Calculated properties

Crystal; Symmetry; System; Theory; Remark; Result
bond-breaking step CH3CH2OH* → CH3CH2O* + hydrogen adatom on molybdenum (110) with a preadsorbed CH2CHCH2 density of 2.7 nm⁻²; -; 1.12 nm² cell; harmonic transition-state theory on RPBE//rev-vdW-DF2; the reactant is unbound in this method, so this means little; "log10 of the forward rate constant in s⁻¹ (200 °C) 11.2; log10 of the forward rate constant in s⁻¹ (300 °C) 11.5; log10 of the forward rate constant in s⁻¹ (400 °C) 11.8"
diamond cubic elemental silicon; Fd-3m, No. 227; complex of substitutional bismuth and substitutional gold, net spin 3 μB at charge +1 and 2 μB at charge 0, in a metastable form at charge 0; DD-r2SCAN + one-dimensional multiphonon theory with HSE06 coupling; "the spin is unsure; such values missed their lab check badly, and real capture can be far faster"; direct multiphonon capture cross-section at 300 K (hole capture at charge 0) 2.6e-15 cm²
clean Rh(111); -; band of the antisymmetric C-H stretch of CH3 bonded to Al and Rh (2 modes per cell) at the reacting site after the step AlMe3 → AlMe2* + Me*, 1.0 nm² cell; r2SCAN+rVV10; "such values missed their lab check in r2SCAN+rVV10; the product may have lower forms"; "harmonic wavenumber (intensity-weighted mean) 3009 cm-1; anharmonic wavenumber (Morse estimate) 2876 cm-1; harmonic wavenumber with D in place of H 2224 cm-1"
reaction Zr(MeCp)(CH3)* → Zr(CH3)* + (MeCp)* on Si-terminated ZrSi2(021) (axes c < a < b); -; -; optB88-vdW//rev-vdW-DF2; "the same calculation in rev-vdW-DF2 missed its lab check; no saddle was found on the path"; energy of the proposed path's top above the adsorbed reactant 1.76 eV
corundum (aluminum(III) oxide); -; complex of magnesium on the aluminum site and calcium on the aluminum site, in its lowest form at each charge; DFT (r2SCAN); not checked against measurements; "lowest principal value of the elastic dipole (positive if it expands the crystal) (charge 0) 23.5 eV; middle principal value of the elastic dipole (positive if it expands the crystal) (charge 0) 26.8 eV; highest principal value of the elastic dipole (positive if it expands the crystal) (charge 0) 35.9 eV"
β-trisilicon tetranitride; -; complex of a hydrogen interstitial and oxygen on the nitrogen site, on the N site with 3 Si neighbours at a mean 1.74 Å, net spin 0 μB at charge -2 and 1 μB at charge -3, in a metastable form at charge -2; r2SCAN + one-dimensional multiphonon theory with HSE06 coupling; "it has rearranged away from the named sites; one charge is never the lowest (negative U); the pair isn't bound at some charges; the repulsion is overstated; such values missed their lab check badly, and real capture can be far faster"; direct multiphonon capture cross-section at 300 K (electron capture at charge -2) 3e-24 cm²
an extra Ti atom in amorphous AlN; -; Fermi level at mid-gap; r2SCAN+rVV10 on r2SCAN geometries; "not checked against measurements; a learned potential made the glass; an electronic state is unsure"; most stable charge state 1 e
a-In–Ga–Zn–O with cation ratio In:Ga:Zn = 10:1:1; -; 105 O atoms, defect-free, quenched sample 5; DFT (r2SCAN); "not checked against measurements; a learned potential made the glass"; mean initial-state O 1s binding-energy shift (of the 35 bonded to 4 In, relative to the mean of all) 0.09 eV
a-In–Ga–Zn–O with cation ratio In:Ga:Zn = 2:1:2; -; "Zn atom (bonded to 4 O; 3.71 Å from the defect) at an O vacancy holding one H (charge -1; as H on metal; the missing O was bonded to 1 In, 1 Ga and 1 Zn; nearest metals Ga at 1.5 Å, Zn at 1.9 Å, In at 2.0 Å, Zn at 3.4 Å and Zn at 3.7 Å)"; HSE06 on r2SCAN geometries; "such values missed their lab check; a learned potential made the glass; it may ionize in a larger cell; metals trap two of the electrons, and in HSE06 such forms are almost never as stable as charge +1"; quadrupole coupling C_Q of ⁶⁷Zn 22.7 MHz
anatase TiO2 with 1 Nd for Ti and 1 interstitial H in 16 formula units; -; lowest arrangement found, stress-free, space group Pm, the ideal anatase cell's axes a ≤ b; r2SCAN+rVV10; not checked against measurements; "lattice constant a 3.780 Å; lattice constant b 3.793 Å; lattice constant c 9.933 Å; volume per formula unit 35.60 Å³; largest deviation of a cell angle from 90° 0.5 degrees"
rocksalt magnesium monoxide; -; complex of scandium on the magnesium site and gallium on the magnesium site, charge -1, spin 1/2, about C2v symmetry, nucleus: O with 5 Mg at 2.04 to 2.15 Å and 1 Ga at 2.19 Å, 4.54 Å from the atom with the most spin, mean of 2 alike; r2SCAN on HSE06 geometries; -; "quadrupole coupling eQVzz/h of ¹⁷O -0.78 MHz; net spin on the atom (in its Voronoi cell) -0.008 electrons"
HfSiO4 in the amorphous state; -; reaction Si-O + HBr → Si-Br + H-O of one molecule with one Si-O bond, at one 1.6 Å bond picked for a low transition state and for a low product, with the attacked Si bonded to 4 O, and the leaving O to 2 Si at an angle of 130° to the bond; r2SCAN+rVV10; "a learned potential made the glass; the attacked bond doesn't fully break"; zero-point correction to the reaction energy (from the free gas and the empty glass) 0.16 eV
4H-carborundum; -; titanium interstitial, 4H polytype, charge +2, 2 unpaired electrons, no free-carrier scattering, averaged over directions; PBEsol (partly with r2SCAN force constants) + T-matrix and Boltzmann transport; "the same calculation in r2SCAN missed its lab check on dopants that give free carriers; the defect's scattering is probably a little low; leaves out scattering by the defect's spin or reorientation; from a small supercell, whose images affect the defect strongly; the force constants are rough"; "threshold defect concentration (lowering the lattice thermal conductivity at 300 K by 10%) 5.9e+18 cm⁻³; threshold defect concentration (lowering the lattice thermal conductivity at 300 K by 50%) 8.8e+19 cm⁻³"
single Sn atom adsorbed at the B step edge (triangular microfacet) of Ag(111); -; -; transition-state theory on RPBE with r2SCAN+rVV10's prefactor; "the same calculation in r2SCAN+rVV10 missed its lab check on barriers; the adatom is metastable, as it's lower once it enters or rearranges the surface; the prefactor is assumed, and may be tenfold off; only a scale, as the barrier is under 3 kT"; "rate per path of descending the step by exchange (25 °C) 1.3e+12 s⁻¹; rate per path of descending the step by exchange (100 °C) 1.3e+12 s⁻¹; rate per path of descending the step by exchange (250 °C) 1.3e+12 s⁻¹; rate per path of descending the step by exchange (400 °C) 1.3e+12 s⁻¹"
α-cristobalite SiO2(101) at a hydroxyl coverage of 4.9 nm⁻² (one OH per silanol Si); -; "reaction La-O-H* + TiCl4 → La-O-TiCl3* + HCl (next cycle's ligand exchange; following O-H* + LaCp3 → O-La(C5H5)2* + CpH and then O-La(C5H5)2* + H2O → O-La(C5H5)(OH)* + CpH and then O-La(C5H5)(OH)* + H2O → O-La(OH)2* + CpH; the grafted La is bonded to two O and two OH of the surface), 1.63 nm² cell"; transition-state theory on HSE06-D3(BJ)//r2SCAN+rVV10; "r2SCAN+rVV10 missed its lab check on barriers; a lower path may exist; the products lie above the transition state; the starting surface has a lower form"; "log10 of the rate constant of crossing the barrier in s⁻¹ (from the adsorbed state, 100 °C) 4.3; log10 of the rate constant of crossing the barrier in s⁻¹ (from the adsorbed state, 200 °C) 6.2; log10 of the rate constant of crossing the barrier in s⁻¹ (from the adsorbed state, 300 °C) 7.4; log10 of the rate constant of crossing the barrier in s⁻¹ (from the adsorbed state, 400 °C) 8.3"
cubic yttrium sesquioxide; Ia-3, No. 206; complex of interstitial oxygen and germanium on the yttrium site, charge 0, spin 1/2, on the Y site with 6 O at a mean 2.28 Å, about C1 symmetry, nucleus: O with 3 Y at 2.17 to 2.44 Å and 1 O at 2.19 Å, part of the defect and with the most spin; hybrid DFT (HSE06); this charge is never the stable one; "principal ¹⁷O hyperfine value (smallest in size) 72.0 MHz; principal ¹⁷O hyperfine value (middle in size) 74.8 MHz; principal ¹⁷O hyperfine value (largest in size) -288 MHz; core-polarization part of the isotropic ¹⁷O hyperfine coupling 104 MHz"
anatase titanium(IV) oxide; -; complex of yttrium on the titanium site and yttrium on the titanium site, charge -1, spin 1/2, about C1 symmetry, nucleus: Ti with 6 O at 1.80 to 2.25 Å, 2.25 Å from the atom with the most spin; r2SCAN on HSE06 geometries; in a test radical the isotropic part was over 25% off the all-electron value; "isotropic ⁴⁷Ti hyperfine coupling a 2.47 MHz; axial ⁴⁷Ti hyperfine coupling b (A∥ = a + 2b) -0.11 MHz"
non-crystalline Ga-Zn oxide of metal composition Ga:Zn = 1:5; -; "Zn atom (bonded to 4 O; 3.85 Å from the defect) (the higher in coupling of 2 such) at an O vacancy (charge 0; the missing O was bonded to 4 Zn; nearest metals Zn at 1.3 Å, Zn at 1.7 Å, Zn at 1.8 Å, Zn at 2.9 Å and Zn at 3.5 Å)"; HSE06 on r2SCAN geometries; "such values missed their lab check; a learned potential made the glass"; quadrupole coupling C_Q of ⁶⁷Zn 20.0 MHz
cubic columbium carbide; Fm-3m, No. 225; one N atom captured by the Nb monovacancy, N next to 5 Nb, host C displaced off the lattice sites; DFT (r2SCAN); not checked against measurements; "binding energy of interstitial N to the vacancy (positive if they attract, without zero-point energy) 3.62 eV; binding energy of interstitial N to the vacancy (positive if they attract, with zero-point energy) 3.68 eV"
amorphous GeS2; -; one CO2 molecule, at one cell's bottleneck, centred 1.87 Å from the nearest atom of the undisturbed glass, closest contact O to S 2.87 Å; transition-state theory on r2SCAN+rVV10; "not checked against measurements; a learned potential made the glass; uncertain by an order of magnitude or more; a real film may be far more permeable"; "log10 of the permeability in mol/(m s Pa) (that cell's, dilute gas, 200 °C) -20.6; log10 of the permeability in mol/(m s Pa) (that cell's, dilute gas, 400 °C) -19.0"
non-crystalline In-Ga oxide of metal composition In:Ga = 1:1; -; "O atom (of a hydroxyl; neighbours In at 2.11 Å (which has 5 O), In at 2.18 Å (5 O), In at 2.27 Å (6 O); H at 0.995 Å; 0.99 Å from the defect) at interstitial H (charge -1; as a hydroxyl; nearest metals Ga at 2.3 Å, Ga at 2.6 Å, In at 2.6 Å, Ga at 2.7 Å and In at 2.7 Å)"; HSE06 ΔSCF on r2SCAN geometries; "a learned potential made the glass; metals trap two of the electrons, and in HSE06 such forms are almost never as stable as charge +1; includes a lasting rearrangement of the glass; without the cell's charged background, about 0.2 eV higher per unit of positive charge"; core-level O 1s binding-energy shift (relative to its element's mean in the defect-free film) 0.67 eV
the aqueous oxidation of the Ge-Si bond of GeH2(SiH3)-SiH3 (a cluster model of SiGe) by H2O2 with HCl; -; 3 further explicit waters, etchant at 1 mol/L, its parts already together, one-step oxidation; ωB97M-V/SMD//B3LYP-D4; "this method missed its lab check; ωB97M-V's barriers for Ge and SiGe are far above those from measured etch rates"; "gas-phase electronic part of the Gibbs energy barrier at 25 °C 124.1 kJ/mol; continuum solvation part of the Gibbs energy barrier at 25 °C -42.2 kJ/mol; zero-point part of the Gibbs energy barrier at 25 °C -0.8 kJ/mol; thermal enthalpy part of the Gibbs energy barrier at 25 °C 0.1 kJ/mol"
HfO2:Sr (Pca2₁, 6.25% cation-site substitution, 3.12% of O sites vacant for charge balance); -; (111) film at 0% biaxial strain, one quasi-random Hf30Sr2O62 cell, uniform polarization reversal with oxygen crossing the cation planes, through Pbcm; r2SCAN+rVV10; not checked against measurements; "switching barrier 145.3 meV per formula unit; energy of the reversed state relative to the start, with the dopants left in place 0.0 meV per formula unit; spontaneous polarization (half the charge switched along c) 63.2 μC/cm²; spontaneous polarization (normal to the film) 36.7 μC/cm²"
a-In–Ga–Zn–O with cation ratio In:Ga:Zn = 3:1:1; -; "O atom (bonded to 2 In and 1 Zn; to 3 In and 1 Zn without the defect; 2.18 Å from the defect) at an O vacancy holding one H (charge +1; as H on metal; the missing O was bonded to 2 In and 2 Zn; nearest metals Zn at 1.9 Å, Zn at 1.9 Å, In at 2.1 Å, In at 2.5 Å and Zn at 3.7 Å)"; LAK on r2SCAN geometries; "such values missed their lab check; a learned potential made the glass; the sign means little, as η is near 1"; quadrupole coupling C_Q of ¹⁷O 3.98 MHz